Computed values

tetragonal GaFeIr₂ in P4/mmm, No. 123 was studied in r2SCAN, where its largest atomic moment equals 3.39 μB, its magnetisation equals 0.94 T, its size of the spin polarisation at Fermi level equals 44 % and its lead of parallel spins over the best other order equals 47 meV per magnetic atom.
Within r2SCAN+rVV10, orthorhombic PaOF₃ in Immm, No. 71 is found to have an energy of formation of -3.89 eV per atom.
Within r2SCAN, tetragonal K₃TaO₈ in I4̄2m, No. 121 is found to have a theoretical least direct gap of 4.11 eV.
Within r2SCAN+U, triclinic Cr₅O₈ in P1̄, No. 2 is found to have an energy of formation of -2.28 eV per atom.
Within r2SCAN, hexagonal Hg₄Cu₂Sc₃ in P6̄, No. 174 is found to have a volume of 19.0 Å³ per atom.
tetragonal FeScC in P4₂/mmc, No. 131 was studied in PBE, where its energy of formation equals -0.28 eV per atom.
Within r2SCAN+rVV10, orthorhombic AuCuLa₂Se₄ in P2₁2₁2, No. 18 is found to have a net moment of 0.00 μB per atom.
tetragonal MoK₂Br₅ in P4/mmm, No. 123 was studied in r2SCAN+rVV10, where its volume equals 34.3 Å³ per atom.